According to revTPSS, Li-site Pb (3-fold site) in octalithium stannate (R-3, rhombohedral) (Pb doping level: 6.25%) has a net spin moment of the cell of 1 μB and a largest spin moment on one atom of 0.276 μB.
According to r²SCAN, the (010) surface of IrNiGeSi (Pmc21) (11.8 Å film) has a work function of 4.78 eV.